DFT results

crystal & theory & shortest adsorbate-to-substrate C–Ir bond distance [Å] & d_max(C-C) within the adsorbate [Å] \\
\hline
Ir(100) with adsorbed CCH₂CCHCHCC & rev-vdW-DF2 & 1.92 & 1.54 \\